DFT results

Crystal  Space group  System  Theory  Remark  Interatomic distance of the most elongated Hf-S neighbor pair at 25.6% strain in tension [Å]
trigonal HfS2  P-3m1, no. 164  1T polytype, in tension along [2-1-10], other stresses relaxed  r²SCAN+rVV10  past the first instability in r2SCAN+rVV10  2.756